First-principles data

CsLiS (space group P21/m)
functional: WC
computed bandgap energy: 2.19 eV

NdNi2P2 (space group I4/mmm)
functional: HSEsol
computed bandgap energy: 0.00 eV

Ti2Cr2C3(10-11) surface (space group R-3m), 5.1 Å thick layer
functional: PBEsol+DMFT
computed bandgap energy: 0.00 eV

GeHfO3(11-20) surface (space group R3m), 5.8 Å thick layer
functional: EV93
computed bandgap energy: 3.32 eV

Rh4Al (space group I4/m), (110) surface, 4.2 Å film
functional: HSE06 hybrid DFT
computed bandgap energy: 0.00 eV

ScAu8Ag2, (100) slab, thickness t ≈ 14 Å (ordered-cell indices), Zn substitution at the outermost Ag sites
functional: r2SCAN meta-GGA
computed bandgap energy: 0.00 eV

Ir2AuSi2(101) surface (space group I4/mmm), 6.9 Å thick layer
functional: HSE06 hybrid DFT
computed bandgap energy: 0.00 eV

BaAgBi(11-20) surface (space group P63/mmc), 9.8 Å thick layer
functional: HSEsol
computed bandgap energy: 0.79 eV